First-principles data

Within r2SCAN, As_i in orthorhombic Si2CN4 (Aea2) is found to have a Bader charge of the As atom in charge state -3 of 0.45 e.